First-principles data

Within PBEsol on r²SCAN+rVV10 geometries, Hf-substituted perovskite SrTiO3 (1 Hf on Ti sites per 4 formula units) (P1 phase, (001) film, biaxial strain of +1%, a ≤ b in pseudocubic notation) (remark: this method missed its lab check; for one orientation of the dopants) is found to have a high-frequency dielectric constant along a of 5.44, a b-axis optical permittivity of 5.44 and an optical-frequency dielectric constant for E ∥ c of 5.51.